| crystal | symmetry | case | theory | result |
|---|---|---|---|---|
| HfPtSi | F-43m | ε_biax = +2.4% in the (001) plane, all other strains zero | AM05+SOC | hole mass (harmonic mean over directions) 0.393 m_e; energy relative to the unstrained cell 23.94 meV/atom; mean in-plane stress, positive in tension 8.390 GPa |
| pyrite-type RuS2 | Pa-3 | - | PBEsol | hole mass (harmonic mean over directions) 0.898 m_e; shear modulus (Hill average) 132.4 GPa; Young's modulus (Hill average) 324.6 GPa; elastic constant C11 448.3 GPa; elastic constant C12 71.72 GPa |